According to an optimally tuned hybrid (PBE-based, with a spin-orbit correction), BaPtO3 in P63mc, hexagonal has a calculated difference between the minimum direct gap and the fundamental gap with the optimally tuned hybrid functional of 0.04 eV.
At the an optimally tuned hybrid (PBE-based, with a spin-orbit correction) level, Sn2SeS in P21/m shows a calculated difference between the minimum direct gap and the fundamental gap with the optimally tuned hybrid functional of 0.45 eV.
At the an optimally tuned hybrid (PBE-based, with a spin-orbit correction) level, Ag2MgSiSe4 in I-42m, tetragonal shows a calculated difference between the minimum direct gap and the fundamental gap with the optimally tuned hybrid functional of 0.00 eV.
At the an optimally tuned hybrid (PBE-based, with a spin-orbit correction) level, Ag3PSe4 in Pmn21, orthorhombic shows a calculated difference between the minimum direct gap and the fundamental gap with the optimally tuned hybrid functional of 0.11 eV.
At the an optimally tuned hybrid (PBE-based, with a spin-orbit correction) level, ZnAl2GeN4 in Pmn21, orthorhombic shows a calculated difference between the minimum direct gap and the fundamental gap with the optimally tuned hybrid functional of 0.00 eV.
At the an optimally tuned hybrid (PBE-based, with a spin-orbit correction) level, S2Br2 in Aea2, orthorhombic shows a calculated difference between the minimum direct gap and the fundamental gap with the optimally tuned hybrid functional of 0.19 eV.
According to an optimally tuned hybrid (PBE-based, with a spin-orbit correction), chalcopyrite CuGaS2 in I-42d has a calculated difference between the minimum direct gap and the fundamental gap with the optimally tuned hybrid functional of 0.00 eV.
At the an optimally tuned hybrid (PBE-based, with a spin-orbit correction) level, MgGeP2 in I-42d, tetragonal shows a calculated difference between the minimum direct gap and the fundamental gap with the optimally tuned hybrid functional of 0.00 eV.
At the an optimally tuned hybrid (PBE-based, with a spin-orbit correction) level, MgCdSi2P4 in I-4 shows a calculated difference between the minimum direct gap and the fundamental gap with the optimally tuned hybrid functional of 0.00 eV.
According to an optimally tuned hybrid (PBE-based, with a spin-orbit correction), As4S4 in C2/c has a calculated difference between the minimum direct gap and the fundamental gap with the optimally tuned hybrid functional of 0.16 eV.
At the an optimally tuned hybrid (PBE-based, with a spin-orbit correction) level, beta-BiF3 shows a calculated difference between the minimum direct gap and the fundamental gap with the optimally tuned hybrid functional of 0.13 eV.
At the an optimally tuned hybrid (PBE-based, with a spin-orbit correction) level, LiBaP3O9·3H2O in P-1, triclinic shows a calculated difference between the minimum direct gap and the fundamental gap with the optimally tuned hybrid functional of 0.00 eV.
At the an optimally tuned hybrid (PBE-based, with a spin-orbit correction) level, monoclinic As2Se3 shows a calculated difference between the minimum direct gap and the fundamental gap with the optimally tuned hybrid functional of 0.28 eV.
According to an optimally tuned hybrid (PBE-based, with a spin-orbit correction), TlLa3O6 in Cmc21, orthorhombic has a calculated difference between the minimum direct gap and the fundamental gap with the optimally tuned hybrid functional of 0.15 eV.
According to an optimally tuned hybrid (PBE-based, with a spin-orbit correction), Pb2ZrTiO6 in I4mm, tetragonal has a calculated difference between the minimum direct gap and the fundamental gap with the optimally tuned hybrid functional of 0.44 eV.
According to an optimally tuned hybrid (PBE-based, with a spin-orbit correction), LaSnF7 in P21/c has a calculated difference between the minimum direct gap and the fundamental gap with the optimally tuned hybrid functional of 0.00 eV.